Calculated properties

* pristine platinum (111) substrate, surface Pt atom (bonded to 9 Pt, and to C of the adsorbate; 0.2 Å above the adsorbate-free surface's top heavy atom; one of 2 alike) beside the adsorbed product of the step Et* → CH2=CH2* + H* (earlier: Et is adsorbed alone), coverage 0.94 per nm²: PBEsol ΔSCF on r2SCAN+rVV10 geometries (remark: the program warned about the relaxation's electronic state; the product may have lower forms) Pt 4f7/2 binding energy (referenced to the Fermi level, calibrated to one measured line) 71.30 eV, Pt 4f7/2 binding energy shift relative to the substrate peak 0.24 eV